Simulation summary

Within DFT (PBEsol), Sn_Ge (site 3 of 4) in Ge4Si3C (P3m1) (1 in 16) is found to have a D(E) averaged from about 0.4 eV below to about 0.4 eV above E_F of 0.138 states/eV per atom.
Within DFT (PBEsol), lanthanum yttrium niobium oxide (LaYNb2O8) (C2) is found to have a polycrystalline longitudinal elastic wave velocity v_l of 6.143 km/s, a polycrystalline transverse sound velocity of 3.200 km/s and a θ_D^el of 455.5 K.
sodium rhenium iodide (Na2ReI6) (R-3) was studied in DFT-LDA, where its theoretical band gap equals 0.34 eV.
Ba substituting for K in KPd2O3 (R-3m) (1 in 8) was studied in r2SCAN+rVV10, where its net spin magnetic moment per cell equals 1 Bohr magnetons and its maximum local spin moment equals 0.501 Bohr magnetons.
Within optB88-vdW, titanium molybdenum nitride (TiMoN) (Imma) (remark: doubtful: it includes the strain energy of another functional's geometry) is found to have a ΔH_f of -0.94 eV atom⁻¹.
Within optB86b-vdW, tungsten molybdenum oxide (WMoO4) (P-6m2) is found to have a theoretical largest spacing between adjacent energy levels near the Fermi level of 0.439 eV and a theoretical highest occupied to lowest unoccupied eigenvalue gap of 0.439 eV.
Neutral Hf_Sn in hafnium tin oxide (HfSnO4) (Cmmm) (under +1.6% of biaxial strain in the (100) plane ({110} on the underlying tetragonal axes), 24-atom cell, from the pure elements) was studied in SCAN (remark: doubtful: it includes the strain energy of another functional's geometry), where its ΔE_f equals -5.75 eV.
Within PET-OMat-S (machine-learned potential), Zr_Y (site 2 of 2) in yttrium tantalum niobium oxide (Y2TaNbO8) (C2) (1 in 4) is found to have a substitutional energy of 1.52 eV.
A neutral Zr vacancy in a sheet of ZrNCl (24-atom cell) was studied in DFT (PBEsol) (remark: doubtful), where its net spin magnetic moment per cell equals 2 Bohr magnetons.
Within DFT (PBEsol), the (010) surface of diaspore (HAlO2) (Pnma) (4.3 Å film) is found to have a theoretical band gap of 3.85 eV.
GeSiAs2O (010) (Cc) (12.7 Å film) was studied in PBE+D3(BJ), where its ionisation energy equals 5.16 eV.
Within SevenNet-l3i5 (machine-learned potential), In substituting for Cd in wurtzite CdS (P63mc) (1 in 18) is found to have a substitutional energy of 0.08 eV.